[DFT-HSE06] Sc4PdGa3 in P4/mmm, (1 1 0) surface plane, 7.0 Å film (remark: doubtful: it includes the strain energy of another functional's geometry): surface energy = 1.31 J/m2
[mBEEF] CsVI3 in P63/mmc, (10-10) surface, 6.9 Å film (remark: not the ground state; doubtful: it includes the strain energy of another functional's geometry): surface energy = 0.09 J/m2
[optB86b-vdW] Mg2B in C2/m, (0 1 0) surface plane, 9.4 Å film (remark: doubtful: it includes the strain energy of another functional's geometry): surface energy = 1.28 J/m2
[HSE12] Mg4NbRh5 in P4/mmm, (1 0 1) surface plane, 12.2 Å film (remark: doubtful: it includes the strain energy of another functional's geometry): surface energy = 2.03 J/m2
[DFT-r2SCAN] La2NBi in P4/nmm, (1 0 0) surface plane, 11.9 Å film: surface energy = 0.89 J/m2
[PET-OMAD-S (machine-learned potential)] Ta4AlGe in I422, (1 0 0) surface plane, 6.2 Å film: surface energy = 2.79 J/m2
[rMS-RPBEl] Ga2SbS4 in I4/m, (100) surface, 14.4 Å film (remark: doubtful: it includes the strain energy of another functional's geometry): surface energy = 0.04 J/m2
[AM05] Mn2AlSi in I4/mmm, (1 0 0) surface plane, 5.6 Å film (remark: doubtful: it includes the strain energy of another functional's geometry): surface energy = 2.19 J/m2
[DFT-r2SCAN] NiCu2 in P-3m1, (10-10) surface, 10.8 Å film: surface energy = 2.09 J/m2
[DFT-r2SCAN] CdSnWO6 in P4_2nm, (1 0 0) surface plane, 9.7 Å film: surface energy = 0.96 J/m2
[DFT-PBEsol] AuAg8 in I4/mmm, (1 1 0) surface plane, 6.1 Å film: surface energy = 1.16 J/m2
[DFT-HSE06] MgZnSe2 in Pna2_1, (1 1 0) surface plane, 10.7 Å film: surface energy = 0.56 J/m2
[DFT-PBEsol] InAu2Sb in Pmmn, (1 0 0) surface plane, 6.5 Å film: surface energy = 0.76 J/m2
[r2SCAN+SOC] CaTl2Br4 in C2/m, (1 0 0) surface plane, 6.1 Å film (remark: doubtful: it includes the strain energy of another functional's geometry): surface energy = 0.09 J/m2
[DFT-r2SCAN] LaPd2Ga in R-3m, (11-20) surface plane, 8.8 Å film: surface energy = 1.19 J/m2
[PET-OMat-S (machine-learned potential)] HfZr5N5 in C2/m, (100) surface, 4.8 Å film: surface energy = 2.67 J/m2
[MACE-MPA-0 (machine-learned potential)] LuO2 in C2/m, (0 1 0) surface plane, 5.3 Å film: surface energy = 1.32 J/m2
[PET-OMat-S (machine-learned potential)] URh2Ge2 in P4/nmm, (1 0 0) surface plane, 8.3 Å film (remark: not the ground state): surface energy = 1.18 J/m2
[PET-OMat-S (machine-learned potential)] Y3Ir in Pnma, (0 1 0) surface plane, 9.2 Å film: surface energy = 0.72 J/m2
[HISS] Fe2CoPtB2 in Fmm2, (1 1 0) surface plane, 5.5 Å film (remark: doubtful: it includes the strain energy of another functional's geometry): surface energy = 1.90 J/m2
[r2SCAN+rVV10] CoPt2Ni3 in Cm, (0 1 0) surface plane, 5.3 Å film (remark: doubtful: it includes the strain energy of another functional's geometry): surface energy = 2.51 J/m2
[DFT-HSE06] NbWMo in I4mm, (1 0 0) surface plane, 11.1 Å film (remark: doubtful: it includes the strain energy of another functional's geometry): surface energy = 3.81 J/m2
[optB86b-vdW] Mg8Ag2In in Imm2, (0 1 0) surface plane, 21.3 Å film (remark: doubtful: it includes the strain energy of another functional's geometry): surface energy = 0.84 J/m2
[r2SCAN+D3(BJ)-ATM] ScBi2S4Cl in C2/m, (010) surface, 7.8 Å film (remark: doubtful: it includes the strain energy of another functional's geometry): surface energy = 0.57 J/m2
[DFT-HSE06] SrCa4Au2 in P2_1/m, (0 0 1) surface plane, 8.1 Å film (remark: doubtful: it includes the strain energy of another functional's geometry): surface energy = 0.51 J/m2
[DFT-HSE06] RbO2F2 in C2/m, (1 0 0) surface plane, 6.7 Å film (remark: doubtful: it includes the strain energy of another functional's geometry): surface energy = 0.00 J/m2
[rev-vdW-DF2] Sr2Ag in C2/m, (0 1 0) surface plane, 8.6 Å film (remark: doubtful: it includes the strain energy of another functional's geometry): surface energy = 0.56 J/m2
[DFT-HSE06] VCr8 in I4/mmm, (1 0 0) surface plane, 17.0 Å film (remark: doubtful: it includes the strain energy of another functional's geometry): surface energy = 4.17 J/m2
[DFT-HSE06] SrMg2Rh in R3m, (11-20) surface plane, 6.9 Å film (remark: doubtful: it includes the strain energy of another functional's geometry): surface energy = 0.76 J/m2
[HSEsol] NbRh in Pmma, (1 1 0) surface plane, 3.7 Å film (remark: doubtful: it includes the strain energy of another functional's geometry): surface energy = 2.57 J/m2
[r2SCAN+SOC] La2ZnSi in P2_1/m, (0 1 0) surface plane, 10.3 Å film (remark: doubtful: it includes the strain energy of another functional's geometry): surface energy = 1.02 J/m2
[HISS] SrTe3 in P-42_1m, (1 0 0) surface plane, 7.8 Å film (remark: doubtful: it includes the strain energy of another functional's geometry): surface energy = 0.06 J/m2